Simulation summary

TiTa2MoO6 [R3]
functional: DFT-PBEsol
density of states within about 0.2 eV of the Fermi level: 0.446 states/eV per atom
spin polarisation near the Fermi level: 12.45 %
largest spin moment on one atom: 0.744 μB

hexagonal chromium heminitride
functional: LAK
density of states within about 0.2 eV of the Fermi level: 0.985 states/eV per atom

Cr5W2 [I4/mmm]
functional: WC
density of states within about 0.2 eV of the Fermi level: 0.707 states/eV per atom

Ta3Al4 [I4/mmm]
functional: DFT-PBEsol
density of states within about 0.2 eV of the Fermi level: 0.727 states/eV per atom

HfRh4Ag2Si [P4/mmm], on the lattice of HfRh4Zn2Si
functional: DFT-PBEsol
density of states within about 0.2 eV of the Fermi level: 0.565 states/eV per atom
shear modulus (Hill average): 63.46 GPa
Young's modulus (Hill average): 177.5 GPa
elastic constant C11: 387.1 GPa
elastic constant C12: 193.8 GPa
elastic constant C13: 286.2 GPa

PtNb2Se6 [C2/m], at 3 GPa
functional: DFT (LDA)
density of states within about 0.2 eV of the Fermi level: 0.206 states/eV per atom

Nb2Co3Cu [R-3m], +2% biaxial strain in the (10-10) plane
functional: DFT-PBEsol
density of states within about 0.2 eV of the Fermi level: 1.444 states/eV per atom
energy relative to the unstrained cell: 13.35 meV/atom
mean in-plane stress, positive in tension: 8.280 GPa

Nb6MnTl [Pm-3]
functional: HISS
density of states within about 0.2 eV of the Fermi level: 0.507 states/eV per atom

NiCu5 [R32]
functional: optB88-vdW
density of states within about 0.2 eV of the Fermi level: 0.408 states/eV per atom

Sr2IrRhZn4 [Amm2], +3.38% shear strain between [001] and [100]
functional: DFT-PBEsol
density of states within about 0.2 eV of the Fermi level: 0.514 states/eV per atom
energy relative to the unstrained cell: 1.134 meV/atom
shear stress: 0.528 GPa

Pd2Ga3 [P63/mmc], on the lattice of Pd2Sn3
functional: DFT (r2SCAN)
remark: doubtful
density of states within about 0.2 eV of the Fermi level: 0.469 states/eV per atom

Zr6CSn [R-3]
functional: MS-B86bl
density of states within about 0.2 eV of the Fermi level: 0.908 states/eV per atom

AgCu2 [Cmcm]
functional: r²SCAN+rVV10
density of states within about 0.2 eV of the Fermi level: 0.290 states/eV per atom

MnCo3Al2 [P4/mmm]
functional: DFT (LDA)
density of states within about 0.2 eV of the Fermi level: 0.585 states/eV per atom
spin polarisation near the Fermi level: 75.53 %
largest spin moment on one atom: 2.421 μB
magnetocrystalline anisotropy (positive for an easy axis): 0.002 meV/atom
magnetocrystalline anisotropy per volume (positive for an easy axis): 0.036 MJ/m³
orbital moment of the most magnetic element: 0.027 μB

Ba5AuZn4 [P4/mmm], -0.75% uniaxial strain along [100]
functional: AM05
density of states within about 0.2 eV of the Fermi level: 0.799 states/eV per atom

TaIr2 [Fd-3m], on the lattice of TaCo2
functional: PBEsol+SOC
density of states within about 0.2 eV of the Fermi level: 0.763 states/eV per atom

AlYCu2 [Fm-3m]
functional: OFR2
density of states within about 0.2 eV of the Fermi level: 0.374 states/eV per atom
mean Fermi velocity: 6.249 10⁵ m/s

Sc2Pt6B [Fm-3m], on the lattice of Sc2Ni6B
functional: v2-sregTM
density of states within about 0.2 eV of the Fermi level: 0.928 states/eV per atom

Mn5In [Cmmm]
functional: DFT (r2SCAN)
remark: doubtful: it relaxed to a cell whose proportions differ from the given one's by over 8%
density of states within about 0.2 eV of the Fermi level: 0.513 states/eV per atom
spin polarisation near the Fermi level: -30.40 %
largest spin moment on one atom: 3.975 μB

VW8 [I4/mmm]
functional: mBEEF
density of states within about 0.2 eV of the Fermi level: 0.398 states/eV per atom

LaRhSi2 [Cmcm]
functional: vdW-DF3-opt2
density of states within about 0.2 eV of the Fermi level: 0.551 states/eV per atom

Ta4Rh [I4/m], -1.5% biaxial strain in the (001) plane
functional: BEEF-vdW
density of states within about 0.2 eV of the Fermi level: 0.697 states/eV per atom

PbCoS2 [P4/nmm]
functional: DFT (r2SCAN)
density of states within about 0.2 eV of the Fermi level: 0.379 states/eV per atom
spin polarisation near the Fermi level: -35.48 %
largest spin moment on one atom: 1.540 μB

A15 V3Pd [Pm-3n], +1.2% shear strain between [110] and [001]
functional: r²SCAN+SOC
density of states within about 0.2 eV of the Fermi level: 1.496 states/eV per atom
energy relative to the unstrained cell: 0.419 meV/atom
shear stress: 0.841 GPa